- gas-phase formation of SiCl3NHC(CH3)3 and HCl from SiCl4 and (CH3)3CNH2 by protonolysis: PBE0-D3(BJ)//ωB97X-D3(BJ) reaction enthalpy at 298 K 10.0 kJ/mol
- alpha-quartz SiO2 [P3_221], C(O)–As(Si) center, charge 0, C1 symmetry, atom: the defect's C, with 1 O, 1 Si and 1 As as neighbours: r2SCAN single-atom (Einstein) wavenumber (stiffest axis, with all other atoms held) 1046 cm-1, single-atom (Einstein) wavenumber (middle axis, with all other atoms held) 866 cm-1, single-atom (Einstein) wavenumber (softest axis, with all other atoms held) 404 cm-1
- HfZrO4 [Pc], Al on Hf's site next to a vacancy of O, polar orthorhombic phase, Hf and Zr in alternate (001) planes, charge 0, spin 1/2, on the O site with 2 Hf and 2 Zr at a mean 2.19 Å, about C1 symmetry, nucleus: Hf with 6 O at 2.03 to 2.21 Å, with the most spin: HSE06 net spin on the atom (in its Voronoi cell) 0.263 electrons, net s spin on the atom (in its PAW sphere) 0.004 electrons, net p spin on the atom (in its PAW sphere) 0.006 electrons, net d spin on the atom (in its PAW sphere) 0.132 electrons
- clean (111) surface of copper, reaction Ru(EtCp)2 → Ru(EtCp)* + EtCp* (Ru(EtCp)2 = bis(ethylcyclopentadienyl)ruthenium) at a full inhibitor layer of trichloro(propyl)silane (bound by Si(nPr)Cl3 → SiC3H7Cl2* + Cl*; 2.0 per nm²), less one molecule per cell,, 1.48 nm² supercell: r²SCAN+rVV10 (remark: not checked against measurements; the inhibitors move aside, over an unknown barrier) reaction energy (from the separated reactants to the adsorbed products) -0.58 eV